With r²SCAN on HSE06 geometries, we obtain for P on Si's site next to interstitial F in alpha-quartz SiO2 in P3221 (charge +1, spin 1/2, about C1 symmetry, nucleus: O with 2 Si at 1.60 to 1.61 Å, 2.58 Å from the atom with the most spin) (remark: HSE06, which gave the structure, may spread the hole too far; in a test radical the isotropic part was over 25% off the all-electron value) an isotropic ¹⁷O hyperfine coupling a of -9.38 MHz and an axial ¹⁷O hyperfine coupling b (A∥ = a + 2b) of -6.78 MHz.